r²SCAN, static, by perturbation theory run on monoclinic Ba4Ti3Si3O16 in Cm finished: zero-frequency second-order non-linear optical coefficient d of the powder = 3.84 pm/V, zero-frequency NLO coefficient d for co-polarized fields, maximized over direction = 5.35 pm/V
r²SCAN, static, by perturbation theory run on rhombohedral NaTl2F3 in R3m finished: zero-frequency second-order non-linear optical coefficient d of the powder = 4.61 pm/V, maximum static SHG coefficient for parallel polarizations = 6.56 pm/V